Computed values

1. amorphous InGaZnO₄ surface at a coverage of 6.9 OH per nm², surface Ga atom (bonded to 4 O, and to O of the adsorbate; 2.2 Å below the adsorbate-free surface's top heavy atom) beside the adsorbed product of the step O-HfCl3* + H2O → O-HfCl2(OH)* + HCl (earlier: HfCl4 binds at O-H and loses Cl as HCl), surface concentration Γ = 0.86 nm⁻²: PBEsol ΔSCF on r2SCAN+rVV10 geometries (remark: its lab check passed, but had no case like this; one small patch, and a learned potential made the glass; the surface is metastable, as it has a lower form; the product may have lower forms) ΔBE(Ga 2p3/2) vs. the substrate peak 0.23 eV
2. bare GaN (101̄0) substrate, surface Ga atom (bonded to 3 N, and to N of the adsorbate; 0.1 Å below the adsorbate-free surface's top heavy atom) beside intact adsorbed HNMe2, surface concentration Γ = 1.01 nm⁻²: HSE06 ΔSCF on r2SCAN+rVV10 geometries (remark: its lab check passed, but had no case like this) ΔBE(Ga 2p3/2) vs. the substrate peak 0.26 eV
3. bare GaAs(110), surface Ga atom (bonded to 3 As, and to O of the adsorbate; 0.4 Å below the adsorbate-free surface's top heavy atom) beside intact adsorbed hexafluoroacetylacetone (enol), coverage 0.74 per nm²: PBEsol ΔSCF on r2SCAN+rVV10 geometries (remark: its lab check passed, but had no case like this) ΔBE(Ga 2p3/2) vs. the substrate peak 0.01 eV
4. hydroxylated β-Ga₂O₃(010) at a terminal OH coverage of 5.8 nm⁻² and a bridging OH coverage of 5.8 nm⁻², Ga atom (in C2H6GaO; bonded to O and C, and to 2 O of the surface) of the adsorbed product of the step O-GaMe2* + N2O → O-GaMe(OMe)* + N2 (earlier: GaMe3 binds at O-H and loses Me as CH4), surface concentration Γ = 0.73 nm⁻²: r2SCAN ΔSCF on r2SCAN+rVV10 geometries (remark: not checked against measurements; the product may have lower forms) Ga 2p3/2 core-level shift (CLS) from gallium coordinated to 3 C in an isolated GaMe3 molecule -0.11 eV, ground-state (initial-state) contribution to the Ga 2p3/2 binding-energy shift relative to Ga bonded to 3 C in gaseous GaMe3 0.68 eV, final-state term of the Ga 2p3/2 CLS (total minus initial-state part) relative to Ga bonded to 3 C in gaseous GaMe3 -0.79 eV
5. amorphous Si3N4 with 4.3 F and 4.3 NH per nm², Ga atom (bonded to 3 C, and to N of the surface) of intact adsorbed GaMe3, coverage 0.86 per nm²: HSE06 ΔSCF on r2SCAN+rVV10 geometries (remark: not checked against measurements; one small patch, and a learned potential made the glass; the surface is metastable, as it has a lower form) Ga 2p3/2 core-level shift (CLS) from gallium coordinated to 3 C in an isolated GaMe3 molecule -2.21 eV
6. bare In₀.₅Ga₀.₅As (110) substrate, surface Ga atom (bonded to 3 As, and to O of the adsorbate; 0.6 Å below the adsorbate-free surface's top heavy atom) beside intact adsorbed RuO4, surface concentration Γ = 0.69 nm⁻²: HSE06 ΔSCF on r2SCAN+rVV10 geometries (remark: its lab check passed, but had no case like this; the alloy is an ordered stand-in; a bond of the surface opens) ΔBE(Ga 2p3/2) vs. the substrate peak -0.05 eV